Computed values

| crystal | functional | remark | result |
|---|---|---|---|
| AlAsP (P fraction 0.8125)/InAlAs (In fraction 0.4375) (substrate: Al<sub>0.0625</sub>Ga<sub>0.9375</sub>As(001)) | HSE06 with spin–orbit coupling | - | electron barrier from the first layer into the second 0.476 eV; hole barrier from the first layer into the second -0.661 eV; theoretical first layer's gap 1.853 eV; theoretical second layer's gap 1.668 eV |
| lanthanum indate/Sr<sub>0.5</sub>Pb<sub>0.5</sub>HfO<sub>3</sub> (substrate: Sr<sub>0.5</sub>Pb<sub>0.5</sub>HfO<sub>3</sub>(001)) | a dielectric-dependent hybrid with spin–orbit coupling | this method failed a lab check: barrier for electrons | electron barrier from the first layer into the second -0.009 eV |
| InAlP (In fraction 0.3125)/gallium phosphide (substrate: GaP(001)) | HSE06 with spin–orbit coupling | - | electron barrier from the first layer into the second 0.452 eV; hole barrier from the first layer into the second -0.217 eV; theoretical first layer's gap 1.983 eV; theoretical second layer's gap 2.218 eV |
| germanium/SiSn (Sn fraction 0.0625) (substrate: Si(001)) | HSE06 with spin–orbit coupling | - | electron barrier from the first layer into the second -0.417 eV; hole barrier from the first layer into the second 0.808 eV; theoretical first layer's gap 0.455 eV; theoretical second layer's gap 0.846 eV |
| Ge0.90625Sn0.09375/Si0.21875Ge0.75Sn0.03125 on Ge(001) | HSE06 with spin–orbit coupling | - | electron barrier from the first layer into the second 0.064 eV; hole barrier from the first layer into the second 0.316 eV; theoretical first layer's gap 0.459 eV; theoretical second layer's gap 0.838 eV |
| aluminum antimonide/In<sub>0.3125</sub>Al<sub>0.6875</sub>As<sub>0.25</sub>Sb<sub>0.75</sub> (substrate: GaSb(001)) | HSE06 with spin–orbit coupling | - | electron barrier from the first layer into the second -0.111 eV; hole barrier from the first layer into the second -0.053 eV; theoretical first layer's gap 1.456 eV; theoretical second layer's gap 1.292 eV |
| SiGe (Ge fraction 0.15625)/SiGe (Ge fraction 0.6875) (substrate: Si<sub>0.25</sub>Ge<sub>0.75</sub>(110)) | HSE06 with spin–orbit coupling | - | electron barrier from the first layer into the second 0.351 eV; hole barrier from the first layer into the second -0.301 eV; theoretical first layer's gap 0.907 eV; theoretical second layer's gap 0.956 eV |
| aluminum arsenide/GaAsP (P fraction 0.3125) (substrate: GaAs<sub>0.6875</sub>P<sub>0.3125</sub>(001)) | HSE06 with spin–orbit coupling | - | electron barrier from the first layer into the second 0.263 eV; hole barrier from the first layer into the second -0.415 eV; theoretical first layer's gap 1.867 eV; theoretical second layer's gap 1.716 eV |
| BaZr0.5Ti0.5O3/BaSn0.25Ge0.75O3 on BaHf0.5Ti0.5O3(001) | a dielectric-dependent hybrid with spin–orbit coupling | this method failed a lab check: barrier for electrons | electron barrier from the first layer into the second -2.035 eV |
| Zn0.5625Cd0.4375S0.875Te0.125/Hg0.5Zn0.5S0.875Se0.125 on GaAs(001) | HSE06 with spin–orbit coupling | - | electron barrier from the first layer into the second -0.714 eV; hole barrier from the first layer into the second 0.131 eV; theoretical first layer's gap 2.050 eV; theoretical second layer's gap 1.468 eV |
| aluminum nitride/AlGaN (Al fraction 0.625) (substrate: GaN(0001)) | HSE06 with spin–orbit coupling | - | electron barrier from the first layer into the second -0.618 eV; theoretical first layer's gap 5.080 eV; theoretical second layer's gap 4.310 eV |
| lanthanum scandate/lead zirconate (substrate: BaSnO<sub>3</sub>(001)) | a dielectric-dependent hybrid with spin–orbit coupling | this method failed a lab check: barrier for electrons | electron barrier from the first layer into the second -1.769 eV |